crystal; symmetry; functional; atomic volume [Å³/atom]
Al₂GaPAs₂; P3m1; PBE; 22.7